DFT results

| crystal | symmetry | theory | m$_{e}$* [mₑ] | measured |
|---|---|---|---|---|
| Cl6 Cs2 Ga1 Na1 | P$\bar{3}$m1 | r²SCAN+rVV10 | 0.80 | - |
| Fr2 I6 Li1 Pm1 | Fm$\bar{3}$m | r²SCAN+rVV10 | 1.20 | - |
| Bi1 Na1 O8 Se2 | C2/m | r²SCAN | 0.70 | - |
| Cu2 O4 Y1 | C2/c | r²SCAN | 1.10 | - |
| lead sulfide (PbS) | Pnma | r²SCAN+rVV10 | 0.25 | PbS (halite, Fm-3m): electron mass 0.16 m_e |
| Ag1 Sc1 Se2 | P2$_{1}$2$_{1}$2$_{1}$ | r²SCAN | 1.40 | - |
| C$_{12}$H$_{10}$CoN$_{6}$O$_{6}$ | P2$_{1}$/c | r²SCAN+rVV10 | 3.30 | - |
| stannite copper cadmium tin sulfide | I$\bar{4}$2m | r²SCAN | 0.10 | - |
| Ti3O3N2 | Cmc21 | r²SCAN | 1.60 | - |
| IrTe8I5 | P-1 | r²SCAN+rVV10 | 0.46 | - |
| strontium hafnate (SrHfO$_{3}$) | P4/mbm | r²SCAN | 0.53 | - |
| Ag3 Br4 Na1 | I$\bar{4}$2m | r²SCAN+rVV10 | 0.31 | - |